Computed values

With r²SCAN+SOC, we obtain for the As₄SSc₅(100) surface in I4/m (8.5 Å thick film) a density of states within about 0.2 eV of the Fermi energy of 0.297 states/eV per atom.

With DFT-r2SCAN, we obtain for Al₂Ni₂Y in I4/mmm a density of states within about 0.2 eV of the Fermi energy of 0.624 states/eV per atom.

Calculations on a thin film exposing the (110) face of AuCa₃Pd₂ (roughly 7 Å in thickness, outermost Au sites occupied by Cu) with DFT-r2SCAN yield a density of states within about 0.2 eV of the Fermi energy of 0.314 states/eV per atom.

Calculations on the Cu₃Ni(112̄0) surface in P6̄m2 (5.0 Å thick film) with DFT-PBEsol yield a density of states within about 0.2 eV of the Fermi energy of 0.730 states/eV per atom, an electron spin polarization in an energy window around EF of -44.12 % and a largest on-site spin moment of 0.459 μB.

With DFT (LDA), we obtain for Nb2RhCo in P4/mmm a density of states within about 0.2 eV of the Fermi energy of 0.935 states/eV per atom.

Calculations on Ni₂Ru₅ in R3̄m with DFT-PBEsol yield a density of states within about 0.2 eV of the Fermi energy of 1.299 states/eV per atom, a Hill-averaged shear modulus GH of 158.0 GPa, a Young's modulus E in the Hill approximation of 402.9 GPa, an elastic stiffness coefficient c11 of 558.5 GPa, an elastic stiffness coefficient c12 of 210.3 GPa and an elastic stiffness coefficient c13 of 144.2 GPa.

Calculations on the (10-10) surface of MgLaIr2Ge2 in P-3m1 (15.0 Å film) with DFT-HSE06 yield a density of states within about 0.2 eV of the Fermi energy of 0.404 states/eV per atom.

Calculations on N₂V₃ in R3̄c with DFT-PBEsol yield a density of states within about 0.2 eV of the Fermi energy of 0.723 states/eV per atom, a Hill-averaged shear modulus GH of 143.7 GPa, a Young's modulus E in the Hill approximation of 372.5 GPa, an elastic stiffness coefficient c11 of 499.7 GPa, an elastic stiffness coefficient c12 of 172.2 GPa and an elastic stiffness coefficient c13 of 231.9 GPa.

Calculations on the (110) surface of Ca3Zn2Ga in P4/mmm (7.6 Å film) with N12 (remark: doubtful) yield a density of states within about 0.2 eV of the Fermi energy of 0.863 states/eV per atom.

With r²SCAN+SOC, we obtain for the (100) surface of W2NiP3 in C2/m (12.1 Å film) a density of states within about 0.2 eV of the Fermi energy of 0.540 states/eV per atom.

With DFT-r2SCAN, we obtain for the (100) surface of SrNbO3 in Pnma (5.7 Å film) (remark: doubtful) a density of states within about 0.2 eV of the Fermi energy of 0.394 states/eV per atom.

With rVV10, we obtain for the CaNbRh₂(110) surface in P4/mmm (4.4 Å thick film) a density of states within about 0.2 eV of the Fermi energy of 0.855 states/eV per atom.